DFT results

AgZn3GaS5 (space group P1) by HSE06, of the electrons alone, at long wavelengths → Δn 0.025, refraction index 2.308
SrBi2Te4 (space group R-3m) by r²SCAN, of the electrons alone, at long wavelengths → Δn 0.694, refraction index 3.697
ZnGa2GeN4 (space group I-42m) by r²SCAN, of the electrons alone, at long wavelengths → Δn 0.005, refraction index 2.358
Ag2ZnSiO4 (space group Pc) by HSE06, of the electrons alone, at long wavelengths → Δn 0.015, refraction index 1.890
cristobalite-type BPO4 (space group I-4) by HSE06, of the electrons alone, at long wavelengths → Δn 0.004, refraction index 1.566; vs experimental value: size of the birefringence 0.0052 (at 1014 nm), refractive index 1.597 (high-cristobalite type, at 589 nm, mean index)
BaRe2O8·H2O (space group P-1) by r²SCANh, of the electrons alone, at long wavelengths → Δn 0.030, refraction index 1.656
CuZn2GaS4 (space group I-42m) by r²SCAN, of the electrons alone, at long wavelengths → Δn 0.027, refraction index 2.508
xenotime-type LuAsO4 by HSE06, of the electrons alone, at long wavelengths → Δn 0.114, refraction index 1.800
Mg4MnS5 (space group I-4) by HSE06, on the structure from r²SCAN+rVV10, of the electrons alone, at long wavelengths → Δn 0.001, refraction index 1.986
Ca2TaMoO6 (space group P21/m) by HSE06, on the structure from r²SCAN+U, of the electrons alone, at long wavelengths → Δn 0.066, refraction index 2.235
AgGa5S8 (space group P-4) by HSE06, of the electrons alone, at long wavelengths → Δn 0.028, refraction index 2.369
SrZn2O3 (space group Cmc21) by PBE0, of the electrons alone, at long wavelengths → Δn 0.018, refraction index 1.854
Mg3TeO6 (space group R-3) by r²SCAN, of the electrons alone, at long wavelengths → Δn 0.014, refraction index 1.766
tetragonal WO3 (space group P4/nmm) by r²SCANh, of the electrons alone, at long wavelengths → Δn 0.442, refraction index 2.310; vs experimental value: WO3 (P21/c): size of the birefringence 0.42 (single crystal, 298 K, maximum birefringence, modified Chaulnes method), refractive index 2.5 (single crystal, 298 K, mean of principal indices, modified Chaulnes method)
SrLa2Mg3Sb2O12 (space group P1) by r²SCANh, of the electrons alone, at long wavelengths → Δn 0.013, refraction index 1.920
Ti3GeO8 (space group Amm2) by r²SCANh, of the electrons alone, at long wavelengths → Δn 0.205, refraction index 2.369